O<sub>7</sub>Sr<sub>3</sub>TiV [I4mm, tetragonal] by r²SCAN+U → shear modulus 86 GPa, Young's modulus 216 GPa
Bi<sub>11</sub>O<sub>38</sub>Sr<sub>8</sub>Ta [P2, monoclinic] by r2SCAN meta-GGA → shear modulus 31 GPa, Young's modulus 78 GPa
Ca<sub>2</sub>OTe [P4/nmm, tetragonal] by r²SCAN+rVV10 → shear modulus 23 GPa, Young's modulus 60 GPa
CdHgMg<sub>2</sub>S<sub>4</sub> [P-4m2, tetragonal] by r²SCAN+rVV10 → shear modulus 17 GPa, Young's modulus 47 GPa
Sc2TaN3 [Pnma] by r²SCAN+rVV10 → shear modulus 191 GPa, Young's modulus 463 GPa
MnN<sub>36</sub>W<sub>18</sub>Zn<sub>17</sub> [P-3m1, trigonal] by r2SCAN meta-GGA → shear modulus 127 GPa, Young's modulus 332 GPa
BaCuSn2 [Cmcm] by r2SCAN meta-GGA → shear modulus 30 GPa, Young's modulus 75 GPa
BiNaTe<sub>2</sub> [R-3m, rhombohedral] by r²SCAN+rVV10 → shear modulus 19 GPa, Young's modulus 48 GPa
Mg2CdSe3 [Cc] by r2SCAN meta-GGA → shear modulus 17 GPa, Young's modulus 45 GPa
P<sub>5</sub>Tm [P2<sub>1</sub>/m, monoclinic] by r²SCAN+rVV10 → shear modulus 51 GPa, Young's modulus 125 GPa
AlGaSb<sub>2</sub> [I-42d, tetragonal] by r2SCAN meta-GGA → shear modulus 34 GPa, Young's modulus 84 GPa
AlCdSSb [R3m, rhombohedral] by r²SCAN+rVV10 → shear modulus 24 GPa, Young's modulus 64 GPa